Calculated properties

Compound, Symmetry, System, Functional, Result
Hf4Zr3Sn, Pmm2, -1.5% uniaxial strain along [010], DFT (PBEsol), longest distance from Hf to its first shell of neighbours 3.212 Å; mean transverse strain 0.454 %
β-InSe, P63/mmc, -, PBE+D3, volume 30.1 Å³ per atom